First-principles data

* thortveitite-type lutetium pyrosilicate: r2SCAN formation energy per atom -3.52 eV atom⁻¹
* rhombohedral ZnAlBiTe (R3m): OFR2 formation energy per atom -0.22 eV atom⁻¹